Task: estimate the r²SCAN result for trigonal Au2Ca2ClO4Y (space group P-3m1, trigonal).
Answer: E_f -2.38 eV per atom

Task: estimate the r²SCAN result for CdBeS2 (space group Pna21).
Answer: E_f -0.98 eV per atom

Experimentally, O2Sn (P42/mnm) has a formation enthalpy of -1.995 eV/atom (298 K).
Q: What does r²SCAN give for pyrite-type O2Sn (space group Pa-3, cubic)?
A: The E_f is -1.77 eV per atom.

Task: estimate the r²SCAN result for triclinic Ge4Na22S9 (space group P1, triclinic).
Answer: E_f -0.96 eV per atom

Task: estimate the r2SCAN+rVV10 result for tetragonal Ag2KO4V (space group I-42m, tetragonal).
Answer: E_f -1.67 eV per atom

Q: What does r²SCAN give for cubic Bi5Gd3O12 (space group I-43m, cubic)?
A: The E_f is -2.24 eV per atom.

Q: What does r²SCAN give for monoclinic Be3Cu29Ge4 (space group Cm, monoclinic)?
A: The E_f is 0.03 eV per atom.

Task: estimate the DFT-LDA result for orthorhombic Ru3Sn (space group Cmcm, orthorhombic).
Answer: E_f 0.12 eV per atom

Task: estimate the r²SCAN result for trigonal Ir16LiO48Sr7 (space group P31m, trigonal).
Answer: E_f -1.34 eV per atom

Task: estimate the r2SCAN+rVV10 result for trigonal Bi6EuGe5Te15 (space group P31m, trigonal).
Answer: E_f -0.28 eV per atom

Q: What does r²SCAN give for monoclinic O6Pb3U (space group C2/c, monoclinic)?
A: The E_f is -2.09 eV per atom.

Q: What does r2SCAN+U give for monoclinic CrGaMo2O8 (space group Cm, monoclinic)?
A: The E_f is -2.06 eV per atom.

In the lab, Al2O3 (corundum, R-3c) shows a formation enthalpy of -1675.7 kJ/mol (single crystal, 298.15 K, combustion calorimetry).
Task: estimate the r²SCAN result for rhombohedral Al2O3 (space group R-3m, rhombohedral).
Answer: E_f -3.03 eV per atom

Q: What does r2SCAN+D4 give for triclinic MoS4Sb3Ta (space group P-1, triclinic)?
A: The E_f is -0.68 eV per atom.

Task: estimate the r²SCAN result for tetragonal Cr16H (space group P-4m2, tetragonal) (spin-paired calculation).
Answer: E_f 0.28 eV per atom

Q: What does r2SCAN+rVV10 give for Be2SnSiAs4 (space group I-4)?
A: The E_f is -0.26 eV per atom.